First-principles data

With r2SCAN, we obtain for Si at the Al(111)/TiN(111) coincidence interface with Ti-terminated TiN (1 solute per 0.90 nm², 13:12 surface unit cell match, twist angle 16.1°, TiN strain -1.7% and -1.7%) (remark: not checked against measurements; an idealized interface, with no sites tried inside the TiN; the fracture surfaces are metastable; the conductor would break within itself first) a surface segregation energy, substitutional solute in bulk Al to the Al fracture surface, negative if bound of -0.25 eV.
Calculations on Ga impurity at the Σ9 (221)[1-10] symmetric tilt grain boundary in face-centered cubic Al (solute coverage of one atom per 0.96 nm²) with r2SCAN (remark: not checked against measurements) yield a free-surface segregation energy, ΔE_seg^FS, relative to substitutional solute in bulk Al, for the lowest-energy site on either fracture surface (negative = segregation favored) of -0.42 eV.